Q: What does HSE give for monoclinic ordered Cd₀.₃₇₅Hg₀.₁₂₅Mg₀.₅S₀.₂₅Se₀.₇₅ [Cm, no. 8]?
A: The Cd₂Mg₂SSe₃–Hg₂Mg₂SSe₃ mixing energy (P3m1 endmembers as reference) is -3.037 meV atom⁻¹.

Q: What does SevenNet-l3i5 (machine-learned potential) give for the orthorhombic perovskite CaIrO₃ (001) surface (10.5 Å film)?
A: The γ_surf is 1.08 J/m².